Calculated properties

With r2SCAN meta-GGA, we obtain for orthorhombic MgZn3As3(301) surface in Imm2 a γ_surf of 0.42 J/m^2. Calculations on orthorhombic MnTh2N3(001) surface in Immm with r²SCAN+rVV10 yield a γ_surf of 1.73 J/m^2. With r2SCAN meta-GGA, we obtain for orthorhombic HgCdTa2O7(101) surface in Imma (remark: may be polar) a γ_surf of 1.80 J/m^2. Calculations on rhombohedral Hf2TaW3(21-31) surface in R-3m with r2SCAN meta-GGA yield a γ_surf of 3.20 J/m^2. With r2SCAN meta-GGA, we obtain for orthorhombic Ti2MnAl(001) surface in Pmma (spin-restricted) a γ_surf of 1.91 J/m^2. Calculations on tetragonal Pt2ZnAl(111) surface in P4/mmm with r²SCAN+rVV10 yield a γ_surf of 1.55 J/m^2. Calculations on the (041) surface of CuGa2O2(AsO4) in C2/c with r2SCAN meta-GGA yield a γ_surf of 0.62 J/m^2. Calculations on orthorhombic Sn3Se(010) surface in Pmm2 with r²SCAN+rVV10 yield a γ_surf of 0.47 J/m^2. Calculations on monoclinic Ag5MgBeAl5Te12(001) surface in C2 with r2SCAN meta-GGA yield a γ_surf of 0.33 J/m^2. Calculations on orthorhombic AgPSe(010) surface in Pnma with r2SCAN meta-GGA yield a γ_surf of 0.28 J/m^2. Calculations on the (100) surface of Cu2ZnSiTe4 in Pc with r2SCAN meta-GGA (remark: may be polar) yield a γ_surf of 0.38 J/m^2. Calculations on orthorhombic Zr4W3Re5(302) surface in Amm2 with r2SCAN meta-GGA yield a γ_surf of 3.01 J/m^2. Calculations on tetragonal Sr3LaO4(001) surface in P4/mmm with r²SCAN+rVV10 yield a γ_surf of 0.66 J/m^2. Calculations on cubic LaZr2N4(210) surface in Fd-3m with r2SCAN meta-GGA yield a γ_surf of 1.23 J/m^2. Calculations on the (100) surface of Ba3BiN in Pm-3m with r2SCAN meta-GGA (remark: may be polar) yield a γ_surf of 0.59 J/m^2. Calculations on triclinic GdCuHg7Cd3Te4Se8(1-10) surface in P1 with r²SCAN+rVV10 yield a γ_surf of 0.29 J/m^2. With r²SCAN+rVV10, we obtain for rhombohedral Ac3BiS3(01-12) surface in R3c a γ_surf of 0.82 J/m^2. With DFT-LDA, we obtain for orthorhombic HoErOsB6(311) surface in Pbam a γ_surf of 2.82 J/m^2. With r2SCAN meta-GGA, we obtain for trigonal CeGeAsO6(11-20) surface in P312 a γ_surf of 1.08 J/m^2. Calculations on the (001) surface of Ca4AgZn3 in Pmm2 with r2SCAN meta-GGA yield a γ_surf of 0.51 J/m^2. With r2SCAN meta-GGA, we obtain for the (031) surface of PaVO5 in Pbcm a γ_surf of 0.68 J/m^2. Calculations on rhombohedral Sc3MoO6(11-23) surface in R-3 with r²SCAN+U yield a γ_surf of 1.45 J/m^2. With r²SCAN+U, we obtain for orthorhombic CuAlBO4(010) surface in Pnma a γ_surf of 0.95 J/m^2. Calculations on tetragonal Ag3TaTe4(101) surface in I-42m with r2SCAN meta-GGA yield a γ_surf of 0.07 J/m^2.